4H-SiC, vanadium incorporated on the Si sublattice next to the F interstitial, 4H polytype, charge -1, spin 1/2, on the hexagonal site of Si, about Cs symmetry, nucleus: F with 2 Si at 1.87 to 1.88 Å and 1 V at 1.89 Å, part of the defect, 1.89 Å from the atom with the most spin by HSE06 (remark: a mean over unlike nuclei or directions; in a test radical the isotropic part was over 25% off the all-electron value) -> smallest-magnitude ¹⁹F HFC tensor principal component -7.72 MHz, principal value of A(¹⁹F) with the second-largest magnitude 9.80 MHz, largest-magnitude ¹⁹F HFC tensor principal component -21.4 MHz, core contribution to the ¹⁹F Fermi-contact hyperfine coupling 5.29 MHz